Q: What does DFT-r2SCAN give for smithsonite (ZnCO3) [R-3c] (+1.6% biaxial strain in the (0001) plane, other dimensions held)?
A: The CBM effective mass is 0.66 m_e.

Q: What does DFT-PBEsol give for BiIn3O6 [R3]?
A: The CBM effective mass is 0.78 m_e.

Q: What does DFT-PBE give for HfSiO4 [No. 166] ((0001)-plane biaxial strain: -1.5%)?
A: The CBM effective mass is 0.66 m_e.

Q: What does DFT-PBE give for CdZnS2 [R3m] (+3.38% shear strain between [11-20] and [1-100]) (remark: doubtful: the differences between the cells may be largely numerical noise or rounding)?
A: The CBM effective mass is 0.14 m_e.

Task: estimate the DFT-PBEsol result for Sc2Ga2YN5 [No. 119].
Answer: CBM effective mass 0.81 m_e

Q: What does DFT-PBE give for CdPbTe2 [No. 115] (at the lattice parameters of CdHgTe2)?
A: The CBM effective mass is 0.24 m_e.

Task: estimate the DFT-PBE result for Hf3ZrO8 [No. 121].
Answer: CBM effective mass 0.88 m_e

Task: estimate the DFT-PBEsol result for otavite (CdCO3) [No. 167] (biaxially strained by +1.5% in the (10-10) plane, cell otherwise fixed).
Answer: CBM effective mass 0.57 m_e

Q: What does AM05 give for MgZn4O5 [No. 8] (biaxially strained by +2% in the (100) plane, cell otherwise fixed)?
A: The CBM effective mass is 0.18 m_e.

Q: What does DFT-PBE give for SrCaO2 [P-6m2] (+2% uniaxial strain along [1-100], other dimensions held) (remark: doubtful)?
A: The CBM effective mass is 0.77 m_e.

Q: What does DFT-r2SCAN give for HfZrTi2O8 [No. 8] (shear strain of +3.38% between the [010] and [100] directions) (remark: doubtful)?
A: The CBM effective mass is 2.38 m_e.

Task: estimate the optB88-vdW result for ZrSSe [P3m1].
Answer: CBM effective mass 0.57 m_e

Q: What does LDA+U give for Cd2SnMgO4 [P4mm] (remark: doubtful: the gap is so narrow that the bands may be inverted)?
A: The CBM effective mass is 0.19 m_e.

Q: What does PBE+D3(BJ) give for Zn4S3O [No. 8] ((010)-plane biaxial strain: +1.2%)?
A: The CBM effective mass is 0.16 m_e.

Q: What does DFT-r2SCAN give for B2PN [No. 115]?
A: The CBM effective mass is 0.30 m_e.

Q: What does PBE+D3(BJ) give for rock-salt NaBr [No. 225] ((001)-plane biaxial strain: -1.2%)?
A: The CBM effective mass is 0.31 m_e.